Calculated properties

1. Ca7Pd2Au2 [Imm2]: MACE-MPA-0 (machine-learned potential) bulk modulus B 34 GPa